We ran RPBE on SiH4 adsorbed on the bare (0001) facet of Ru (coverage 0.99 per nm², reacted: split into SiH (on Ru) and 3 × H (on Ru), 3 Si-H bonds opened) and found that its min. d(Si–Ru), adsorbate Si to surface Ru is 2.38 Å.